Simulation summary

Task: estimate the r2SCAN+rVV10 result for MoCl5 adsorbed on a full inhibitor layer of bis(dimethylamino)dimethylsilane (bound by SiMe2(NMe2)2 → SiC4H12N* + C2H6N*; 1.1 per nm²) on clean TiN(100) (1.78 nm² of surface per supercell) (remark: not checked against measurements).
Answer: energy change on adsorption of the intact molecule (negative if bound) -4.62 eV

Task: estimate the optB88-vdW//r2SCAN+rVV10 result for tetrakis(dimethylamido)zirconium adsorbed on a full inhibitor layer of aniline (bound by aniline → C6H6N* + ½ H2; 2.0 per nm²) on clean W(110) surface (1.48 nm² of surface per supercell) (remark: not checked against measurements; its electronic state is in doubt).
Answer: energy change on adsorption of the intact molecule (negative if bound) -1.13 eV

Q: What does r2SCAN+rVV10 give for bis(acetylacetonato)dicarbonylruthenium adsorbed on a full inhibitor layer of (dimethylamino)trimethylsilane (bound by SiMe3(NMe2) + H* → SiC3H9* + C2H7N; 0.7 per nm²) on methylated amorphous SiO2 with 2.8 × 10¹⁴ Si-CH3/cm² and 1.4 × 10¹⁴ OH/cm² (SiOCH model) (1.45 nm² of surface per supercell) (remark: not checked against measurements; one patch of a glass that a learned potential made; the slab may have a lower form)?
A: The energy change on adsorption of the intact molecule (negative if bound) is -0.96 eV.

Q: What does optB88-vdW//r2SCAN+rVV10 give for (cyclopentadienyl)tris(dimethylamido)zirconium adsorbed on amorphous HfO2 with 6.7 OH/nm² (1.19 nm² of surface per supercell) (remark: not checked against measurements; includes a rearrangement of the surface; one patch of a glass that a learned potential made)?
A: The energy change on adsorption of the intact molecule (negative if bound) is -1.75 eV.

Q: What does r2SCAN+rVV10 give for HfCl4 adsorbed on amorphous Si3N4 with 4.3 F and 4.3 NH per nm² (1.16 nm² cell) (remark: not checked against measurements; one patch of a glass that a learned potential made; the slab has a lower form)?
A: The energy change on adsorption of the intact molecule (negative if bound) is -0.98 eV.

Q: What does rev-vdW-DF2//r2SCAN+rVV10 give for H2O adsorbed on a full inhibitor layer of acetic acid (bound by AcOH + OH* → C2H3O2* + H2O; 5.4 per nm²) on amorphous Al2O3 with 7.2 OH/nm² (1.11 nm² of surface per supercell) (remark: r2SCAN+rVV10 missed its lab check on layers' densities and losses; one patch of a glass that a learned potential made; the slab has a lower form)?
A: The energy change on adsorption of the intact molecule (negative if bound) is -0.90 eV.

Task: estimate the r2SCAN+rVV10 result for trihydrido(trimethylamine)aluminium adsorbed on clean Ru(0001) surface (1.01 nm² of surface per supercell).
Answer: energy change on adsorption of the intact molecule (negative if bound) -4.69 eV

Task: estimate the optB88-vdW//r2SCAN+rVV10 result for RuO4 adsorbed on a full inhibitor layer of benzotriazole (bound by benzotriazole → C6H4N3* + ½ H2; 4.7 per nm²) on bare Cu(111) (1.48 nm² cell) (remark: not checked against measurements; it binds more strongly between the inhibitors; the adsorbed precursor is ionized, so this holds only at about one per cell).
Answer: energy change on adsorption of the intact molecule (negative if bound) -0.76 eV

Q: What does ωB97M-V//r2SCAN+rVV10 give for bis(cyclopentadienyl)dimethylhafnium adsorbed on monoclinic ZrO2(-111), hydroxylated (4.5 bridging OH per nm²) (1.33 nm² of surface per supercell) (remark: not checked against measurements; includes a rearrangement of the surface)?
A: The energy change on adsorption of the intact molecule (negative if bound) is -1.12 eV.